* CsRbPtCl6 [F-43m]: r2SCAN enthalpy of mixing ΔH$_{mix}$ from the Fm-3m end members Cs$_{2}$PtCl$_{6}$ and Rb$_{2}$PtCl$_{6}$ 3.309 meV per atom